{"formula": "bare GaAs(110) following fluorine adsorption, 22.2 × 10¹⁴ cm⁻² F added", "case": "reaction F(g) → F(surface), surface unit cell of 1.35 nm²", "xc": "RPBE//r2SCAN+rVV10", "remark": "r2SCAN+rVV10 missed its lab check on metals; a rebuilt layer, which a real surface needn't reach", "mean reaction energy (from zero up to this coverage) [eV]": -3.90}
{"formula": "I-covered Rh(100) at a coverage of 10.5 I atoms/nm², starting from the clean surface", "case": "reaction I(g) → I(surface), surface unit cell of 1.15 nm²", "xc": "rev-vdW-DF2//r2SCAN+rVV10", "remark": "r2SCAN+rVV10 missed its lab check; a rebuilt layer, which a real surface needn't reach; r2SCAN+rVV10's magnetism here may be an artefact", "mean reaction energy (from zero up to this coverage) [eV]": -2.68}
{"formula": "rearranged form of bare C54-TiSi2(001), after adsorbing 7.7 O per nm²", "case": "reaction O(g) → O(surface), 1.57 nm² cell", "xc": "RPBE//r2SCAN+rVV10", "remark": "not checked against measurements; a rebuilt layer, which a real surface needn't reach", "mean reaction energy (from zero up to this coverage) [eV]": -6.43}
{"formula": "initially bare hexagonal La2O3(0001), after replacing 3.3 O per nm² by 2 Cl each", "case": "reaction O(surface) + 2 HCl(g) → 2 Cl(surface) + H2O(g), 1.20 nm² cell", "xc": "HSE06//r2SCAN+rVV10", "remark": "not checked against measurements; a rebuilt layer, which a real surface needn't reach", "mean reaction energy (from zero up to this coverage) [eV]": -3.10, "mean reaction energy (from 1.7 per nm² up to this coverage) [eV]": -3.66}